PBEsol ΔSCF on r2SCAN+rVV10 geometries predicts that a surface Ir atom (bonded to 9 Ir, and to O of the adsorbate; 0.1 Å above the adsorbate-free surface's top heavy atom; one of 3 alike) beside intact adsorbed Ti(OMe)4 on bare Ir(111) (coverage 0.98 per nm²) (remark: its lab check passed, but had no case like this) has an Ir 4f7/2 core-level binding energy relative to EF (calibrated against one experimental peak) of 60.70 eV and an EB(Ir 4f7/2) − EB(substrate Ir 4f7/2) of -0.10 eV.